orthorhombic Sc5Bi (space group No. 65) by PET-MAD-S 1.6 (machine-learned potential) => volume per atom 24 Å3/atom
MnAg8Cu2 (space group C2/m) by r²SCAN => net magnetic moment μ 0.4 μB per atom
tetragonal Y2Sc2Ge2N (space group No. 139) by GGA-PBEsol => E_f -1.3 eV per atom
orthorhombic NbNi2Al8 (space group No. 71), biaxially strained by +4.5% in the (100) plane, cell otherwise fixed by r²SCAN => mean nearest-neighbor separation 2.636 Å, shortest center-to-vertex distance in the Ni coordination polyhedron 2.571 Å, longest Ni bond length in the first coordination shell 2.863 Å
monoclinic Na5HF4 (space group No. 12), +0.5% isotropic strain within the (010) plane by HSE06+BSE => EB of the lowest-lying direct exciton 1.909 eV, photon energy of the first optically allowed exciton resonance 4.715 eV, refractive index at λ = 589 nm from the Bethe–Salpeter equation 1.524
tetragonal WRu3CoSi5 (space group No. 99), +2.4% isotropic strain within the (001) plane by LDA => DOS near EF (about ±0.2 eV) 0.487 states/eV per atom
orthorhombic InSb (indium antimonide) (space group No. 53), +3% [001] uniaxial strain by rSCAN => DOS near EF (about ±0.4 eV) 0.523 states/eV per atom
KBrCl6 (space group C2/m) by B1WC => computed minimum direct energy gap 3.060 eV
rhombohedral Y2AsSb (space group No. 166) by r²SCAN => volume per atom 27 Å3/atom
rhombohedral Ga4SnSe8 (space group No. 160) by r²SCAN (remark: doubtful: the gap is so narrow that the bands may be crossed or inverted) => computed minimum direct energy gap 0.267 eV
orthorhombic Mn3Co5 (space group No. 25), +1.5% isotropic strain within the (001) plane by r²SCAN => net magnetic moment μ 2.2 μB per atom
Pd3PtNi6 (space group Pm), Pm order with 54% unlike pairs by r2SCAN+rVV10 => DOS near EF (about ±0.4 eV) 0.892 states/eV per atom, spin polarization near the Fermi level -65.30 %, maximum local spin moment 1.011 μB